{"formula": "Ag2NiAu", "sg": "P4/mmm", "xc": "PET-OMAD-S (machine-learned potential)", "volume [Å^3/atom]": 15}
{"formula": "Ta4Pd", "sg": "Fmmm", "xc": "SCAN", "DOS within ~0.2 eV of EF [states/eV per atom]": 1.050}
{"formula": "SrAu4As4", "sg": "I4/m", "xc": "DFT (PBEsol)", "calculated band gap [eV]": 0.0}
{"formula": "FeRhPdMn", "sg": "I-4m2", "case": "at p = 9 GPa", "xc": "DFT (LDA)", "net magnetic moment μ [μB per atom]": 0.0}
{"formula": "Y6ScGaN8", "sg": "P2/m", "xc": "MACE-MPA-0 (machine-learned potential)", "modulus of rigidity (Hill average) [GPa]": 84.68, "Young's modulus (Voigt–Reuss–Hill average) [GPa]": 213.9, "Poisson's ratio (Voigt–Reuss–Hill average)": 0.263, "longitudinal sound velocity vl (polycrystalline) [km s⁻¹]": 6.796, "vt (polycrystal) [km s⁻¹]": 3.853, "Debye temperature from elastic wave velocities [K]": 531.4}
{"formula": "Hf2FeZn", "sg": "P4/mmm", "xc": "PET-OMat-S (machine-learned potential)", "volume [Å^3/atom]": 17}
{"formula": "Li2Ba2SbBi", "sg": "P-6m2", "xc": "HSEsol", "calculated minimum vertical band gap [eV]": 1.259}
{"formula": "BeHgGe2P4", "sg": "I-4", "xc": "TM", "volume [Å^3/atom]": 19}